DFT results

| Formula | Space group | Functional | Result |
|---|---|---|---|
| Ga5AlN6 | P3m1 | GFN1-xTB (tight binding) | Voigt–Reuss–Hill shear modulus 52.02 GPa; Young's modulus E in the Hill approximation 132.5 GPa; elastic modulus C11 174.3 GPa; elastic modulus C12 64.80 GPa; elastic modulus C13 50.42 GPa; elastic modulus C33 197.5 GPa |
| monoclinic Hf3Si5C4Ge4 | Pm | PET-OMAD-S (machine-learned potential) | V/N 14.6 Å³ per atom |